## C12H10Br2Se2 (P21, #4)
r2SCAN+rVV10 results
average partial charge on carbon by Bader partitioning: -0.07 e
average partial charge on hydrogen by Bader partitioning: 0.07 e
average partial charge on selenium by Bader partitioning: 0.36 e
average partial charge on bromine by Bader partitioning: -0.32 e

## YGa2BO6 (C2/c)
r²SCAN results
average partial charge on yttrium by Bader partitioning: 2.31 e
average partial charge on gallium by Bader partitioning: 1.95 e
average partial charge on boron by Bader partitioning: 2.44 e
average partial charge on oxygen by Bader partitioning: -1.44 e

## Sm2Cu3As3 (Pnma)
r²SCAN results
average partial charge on samarium by Bader partitioning: 1.65 e
average partial charge on copper by Bader partitioning: 0.08 e
average partial charge on arsenic by Bader partitioning: -1.18 e

## Ca1 Fe4 Sn6 (I-42m, #121)
r²SCAN results
average partial charge on calcium by Bader partitioning: 1.36 e
average partial charge on iron by Bader partitioning: -0.09 e
average partial charge on tin by Bader partitioning: -0.17 e